At the r²SCAN, averaged at 300 K level, NiTiN2 in I41/amd shows an average hole effective mass of 0.75 mₑ. According to r²SCAN, averaged at 300 K, NaBiO2 in C2/c has an average hole effective mass of 0.90 mₑ.